gas-phase dissociative electron attachment e⁻ + WEtCl5 → WEtCl4⁻ + Cl; B2GP-PLYP-D3(BJ)//ωB97X-D3(BJ) (remark: not checked against measurements); 0 K thermochemical threshold energy -0.71 eV
ZrTe3 (P2_1/m), r2SCAN-optimized geometry with lattice parameters b < a < c; LAK + Boltzmann transport with a constant mean free path (remark: the same calculation in r2SCAN missed its lab check; without dispersion, so weakly bound layers or chains may lie too far apart; so anisotropic that a polycrystal's value can lie far from the mean; numerically unsure, as it hardly conducts in one direction); apparent carrier conc. n_Hall at 295 K (from magnitude of avg. RH) 0.194 ×10²² cm⁻³
InGaZnO4 (amorphous, 6.9 surface OH per nm²), C atom (bonded to 3 H and N; one of 8 alike) of intact adsorbed Sn(NMe2)4, at a coverage of 0.86/nm²; PBEsol ΔSCF on r2SCAN+rVV10 geometries (remark: not checked against measurements; one small patch, and a learned potential made the glass; the surface is metastable, as it has a lower form; at best metastable, as a reacted form is lower); carbon 1s binding energy minus that of carbon bonded to 3 hydrogen atoms and one nitrogen atom in gaseous Sn(NMe2)4 -0.52 eV
GaP, Zn at the Ga position, charge state -1, free-carrier scattering neglected; r2SCAN + T-matrix and Boltzmann transport (remark: this method missed its lab check on dopants that give free carriers; the defect's scattering is probably a little low); 300 K lattice thermal conductivity at a defect density of 1E17 cm-3 104 W/m·K; kL (300 K, defect conc. 1e18 cm⁻³) 104 W/m·K; κ_lat(300 K) at a defect concentration of 1×10¹⁹ cm⁻³ 102 W/m·K; lattice thermal conductivity at 300 K for a defect concentration of 1 × 10²⁰ cm⁻³ 92.6 W/m·K; κph (T = 300 K, n_def = 1 × 10²¹ cm⁻³) 57.7 W/m·K
Ba/F co-substituted anatase TiO2 with 1 Ba on the Ti sublattice and 2 F on the O sublattice per 8 f.u., lowest-energy config. found, stress = 0, SG P-42m, ideal anatase axes, a ≤ b; r2SCAN+rVV10 (remark: this method missed its lab check); soft-mode frequency ωs in the a direction 59 1/cm; soft-mode frequency (E ∥ b) 59 1/cm; wavenumber of the soft transverse optical phonon polarised along c 253 1/cm; Δε_soft/ε_ion along a 0.11; soft-mode share of the b-axis lattice permittivity 0.11; Δε_soft/ε_ion along c 0.23
amorphous In-Ga-Zn oxide (In:Ga:Zn = 2:1:1), O atom (bonded to 2 In and 2 Zn; 3.11 Å from the defect) at interstitial H (charge -1; as H on metal; nearest metals Ga at 1.6 Å, Zn at 2.4 Å, In at 2.7 Å, In at 3.3 Å and In at 3.3 Å); HSE06 on r2SCAN geometries (remark: such values missed their lab check; a learned potential made the glass; usually not the lowest form at this charge; the sign means little, as η is near 1); C_Q(¹⁷O) -2.02 MHz
acetylacetone (enol) adsorbed on aminated monoclinic HfO2(001), with 3.8 bridging NH2 and 3.8 bridging OH per nm², coverage 0.95 per nm², intact; HSE06-D3//r2SCAN+rVV10 (remark: not checked against measurements; the surface is metastable, as it has a lower form; at best metastable, as a reacted form is lower in r2SCAN+rVV10); adsorption energy (negative if bound) -0.79 eV
Al3Ir (P6_3/mmc); rev-vdW-DF2; V/N 15.5 Å³/atom
cubic Y2O3 (Ia-3), B on O's site, with the pure elements as reservoirs; r2SCAN with HSE06 band edges (remark: not checked against measurements); formation energy ΔEf with the Fermi level at the center of the bandgap 5.98 eV; q minimizing the formation energy E_f(q) at EF = Eg/2 above the VBM 3 e
amorphous Si3N4 film surface with NH2 and NH site densities of 4.3 and 4.3 nm⁻², respectively, reaction [C2H3O2]* + Mo(NMe2)4 → NMe2* + [C2H3O2]Mo(NMe2)3 (Mo(NMe2)4 = tetrakis(dimethylamido)molybdenum) at a full inhibitor layer of acetic acid (bound by AcOH + NH2* → C2H3O2* + NH3; 4.3 per nm²), less one molecule per cell,, surface cell area 1.16 nm², p = 10 Pa; transition-state theory on HSE06-D3(BJ)//r2SCAN+rVV10 (remark: not checked against measurements; an unconfirmed saddle; its edge-sharing tetrahedra may be unusually reactive; one patch of a glass that a learned potential made; the slab has a lower form; with estimated vibrations); log k (base 10, k in s⁻¹) for the surface reaction from the adsorbed state at 250 °C -15.2
clean Mo(110), inhibitor layer of 1-hexyne (bound by BuCCH → C6H9* + ½ H2), 1.54 nm² of surface per supercell; RPBE//r2SCAN+rVV10 (remark: r2SCAN+rVV10 missed its lab check on layers' densities and losses); reaction energy per newly adsorbed molecule as the surface density rises from 3.9 to 4.6 molecules/nm² -1.85 eV; reaction energy per newly adsorbed molecule as the surface density rises from 4.6 to 5.2 molecules/nm² 0.18 eV; reaction energy per newly adsorbed molecule as the surface density rises from 5.2 to 5.9 molecules/nm² 0.35 eV; reaction energy per newly adsorbed molecule as the surface density rises from 5.9 to 6.5 molecules/nm² 2.82 eV
Si3Ge (P-4m2) doped with indium to 3.8×10²⁰ cm⁻³ (1.04% of the silicon sites), ordered alloy, periodic array of neutral dopants, site beside 2 Si and 2 Ge, at the undoped r2SCAN lattice, site symmetry mm2, no spin-orbit coupling; TASK on r2SCAN geometries (remark: not checked against measurements; another form is close in energy, and other methods may prefer it); Fermi level position below the valence band maximum 0.186 eV; depth of the Fermi level below the CBM 0.834 eV
cyclo-C(CH2CH3)CH2CH2CHCH adsorbed on the Al/Ni-terminated NiAl(110) surface; rev-vdW-DF2; total net Bader charge summed over the adsorbate atoms -0.57 e; adsorption-induced work function change at a coverage of one adsorbate per 0.94 nm² -0.56 eV; upper end of the adsorbate's harmonic vibrational spectrum 3080 1/cm
the aqueous cleavage of the Si-C bond of Si(CH2SiH3)(OH)2-CH2SiH3 (a cluster model of SiC or SiCO) by F⁻, 3 further explicit waters, etchant at 1 mol/L, associative path; ωB97M-V/SMD//B3LYP-D4 (remark: this method missed its lab check); ΔG‡ component at 25 °C from the electronic energy in vacuum -43.1 kJ mol⁻¹; implicit solvation contribution to the free energy barrier at 25 °C 117.7 kJ mol⁻¹; ΔZPE‡ at 25 °C 7.4 kJ mol⁻¹; thermal contribution to the activation enthalpy (excluding zero-point energy) at 25 °C -3.5 kJ mol⁻¹; entropic barrier −TΔS‡ at 25 °C 63.5 kJ mol⁻¹
H-MoSTe on WSe2 (bilayer, AbA BaB, Te-Mo-S bottom to top), stacking order: bottom → top, anions: uppercase, in-plane lattices: strained to match; rev-vdW-DF2 (remark: not checked against measurements; sensitive to the choice of valence shells); interlayer spacing d (between the facing atomic planes) 3.327 Å
zinc-blende AlAs (F-43m), interstitial Mo; r2SCAN with HSE06 band edges (remark: a lower state may be missing; such peaks were too low in GaN); peak emission energy Eem for electron capture at charge +1 (if radiative) 0.88 eV
Sc-doped monoclinic Hf0.5Zr0.5O2 (P21/c) with Sc on 12.5% of cation sites and charge-compensating vacancies on 3.12% of O sites, zero stress, one Hf14Zr14Sc4O62 special quasirandom structure (SQS); r2SCAN+rVV10; calculated density 7.416 g/cm³; effective infrared-active mode frequency 349 1/cm
a-SiO2 with an OH site density of 4.1 sites/nm², reaction [C2H2N3]* + HfCl4 → Cl* + [C2H2N3]HfCl3 at a full inhibitor layer of 1,2,4-triazole (bound by triazole + OH* → C2H2N3* + H2O; 3.4 per nm²), less one molecule per cell,, 1.45 nm² of surface per supercell; HSE06-D3(BJ)//r2SCAN+rVV10 (remark: not checked against measurements; one patch of a glass that a learned potential made; the slab has a lower form); energy of the transition state with respect to the separated reactants -0.13 eV; surface reaction barrier starting from the adsorbed state 1.58 eV; energy of the adsorbed products relative to the separated reactants -1.40 eV; reaction energy from the separated reactants to the separated products 0.19 eV
free-standing (100) slab of polar orthorhombic (Pca21) Hf0.5Zr0.5O2 with 6 cation layers, polar axis [001], Hf planes alternating with Zr planes, O → 2 F substitution at a coverage of 1 per 26 Å² on each surface; HSE06 on r2SCAN+rVV10 geometries (remark: not checked against measurements); surface energy per unit area (mean of both faces, relative to the crystal and free HF and H2O at 0 K) -0.07 J/m²; E_rel w.r.t. bulk monoclinic P21/c, HF(g) and H2O(g) at 0 K 47.2 meV per cation; total energy of the corresponding bulk phase relative to the bulk m-phase (P21/c) 66.5 meV per cation; reaction energy ΔEr of the pristine film with HF, releasing H2O, per O replaced by 2 F (negative if favourable) -2.422 eV; ΔE_vac (P+ surface minus P− surface) -0.20 eV; Δ(E_vac − E_VBM) relative to the bare film (bulk VBM, mean of the two faces) 0.38 eV
ZnS (F-43m), coherent twin boundary on (111), a rotation twin, under 3% compressive strain along the plane's normal, counting the work against that constant stress; PBEsol on r2SCAN geometries (remark: not checked against measurements); planar fault energy 10.5 mJ/m²
CHCHCHCHC* ⟶ CCHCHCHC* + H* at the Al-terminated (110) facet of γ-phase TiAl; rev-vdW-DF2 (remark: not checked against measurements); energy of reaction with all species adsorbed separately -0.49 eV
Ce_Hf defect at the head-to-tail 90° (011) domain wall in Pca21 HfO2, b↔c twin, twin operation (a,c,b), charge state 0, defect at (0, 0, 0) in the nonpolar parent cell, wall area 74 Å² per defect, O atoms remain in their cation tetrahedra during wall motion; r2SCAN+rVV10 (remark: not checked against measurements; the wall slides freely from some places); overall DW propagation barrier across the defect site (easier direction) 0.161 eV; overall DW propagation barrier across the defect site (harder direction) 0.245 eV
W(110) with 5.3×10¹⁴ cm⁻² Cl adsorbed on the terrace, etch step *WCl3 + *Cl → WCl4(g) (the W is an adatom, and takes Cl from the terrace), periodic surface cell, 1.13 nm² in area; transition-state theory on r2SCAN+rVV10 (remark: not checked against measurements; the products lie above the transition state); log10 of the rate constant of crossing the barrier in s⁻¹ from the start of the path, 25 °C 1.1; log10 of the rate constant of crossing the barrier in s⁻¹ from the start of the path, 250 °C 6.0; log10 of the rate constant of crossing the barrier in s⁻¹ from the start of the path, 600 °C 8.6
Hf on W's site beside an adatom of H in free-standing monolayer 2H-WSe2; dielectric-dependent range-separated hybrid r2SCAN (remark: the same atoms are lower as another defect; such values missed their lab check); (0/−) charge transition level above the VBM 0.94 eV; (0/−) charge transition level below the CBM 1.63 eV; position of the 0/-1 defect transition level relative to E_vac -4.82 eV